Compound & Symmetry & System & Functional & Theoretical E_gap [eV] & measured \\
\hline
(100) GaBaSbF surface & P4/nmm & film thickness 9.6 Å & TM & 0.3 & - \\
(100) Ni₂Co₃Fe₂ surface & C2/m & film thickness 7.7 Å & HSE06 hybrid DFT & 0.0 & - \\
(11-20) GaInPSb surface & P3m1 & film thickness 8.4 Å & r²SCAN+D3(BJ) & 1.2 & - \\
(001) Rh surface & Fm-3m & film thickness 5.7 Å & r2SCAN meta-GGA & 0.0 & bulk Rh (Fm-3m): band gap = 0 eV (a metal, no gap) \\